Calculated properties

| formula | space group | method | formation energy per atom [eV/atom] | observed |
|---|---|---|---|---|
| La₃Sb | Pm3̄n | r2SCAN+rVV10 | -0.6 | - |
| La3CuGeS7 | P63 | r2SCAN | -1.8 | - |
| Ti3TaC4 | Pm-3m | r2SCAN | -1.0 | - |
| PbLi₂F₄ | I4̄2m | r2SCAN | -2.7 | - |
| PtCs₆Te₂ | Fm3̄m | r2SCAN+rVV10 | -0.8 | - |
| TlSbP₂S₆ | P2₁ | r2SCAN+rVV10 | -0.4 | - |
| K3NaSr4Bi4 | P-3m1 | r2SCAN | -0.9 | - |
| IrTeI | P21/m | r2SCAN+rVV10 | -0.2 | - |
| RhMoB | Pnma | r2SCAN | -0.3 | - |
| LiBO2 | Pca21 | r2SCAN | -2.6 | LiBO2 (P21/c): formation enthalpy -246.7 kcal/mol (298 K) |
| Bi₂Ni₂HfMg | P4̄m2 | r2SCAN+rVV10 | -0.4 | - |
| K2TiP2 | Ibam | r2SCAN+rVV10 | -0.8 | - |